First-principles data

With DFT (PBEsol), we obtain for antimony replacing tellurium (next to 3 Cd and 1 Mg) in monoclinic Cd3 Mg1 S3 Te1 in Cm (site fraction 1/4) (remark: doubtful) a total spin magnetic moment of the cell of 0.106 μ_B and a largest local spin magnetic moment μ$_{spin}$ of 0.029 μ_B.
With DFT-LDA, we obtain for a substitutional oxygen atom (7-fold site) in alpha-rhombohedral elemental boron (site fraction 1/48) (remark: doubtful: the moment doesn't fit the electron count, so bands are partly filled on this k-mesh) a total spin magnetic moment of the cell of 0.851 μ_B and a largest local spin magnetic moment μ$_{spin}$ of 0.144 μ_B.